| Crystal | Symmetry | System | Method | Lowest optical phonon at the zone centre (negative if imaginary) [cm⁻¹] |
|---|---|---|---|---|
| HfAlC2 | P4/mmm | - | WC | 164.0 |
| F1 H2 Rb1 Sr1 | P4/mmm | fixed RbCaH2F cell | PET-MAD-S 1.6 (machine-learned potential) | -120.8 |
| ordered Ta3Te1.5S0.5 | Amm2 | - | rVV10 | 51.20 |
| In3Al2P2Sb3 | R3m | - | PBEsol | 28.64 |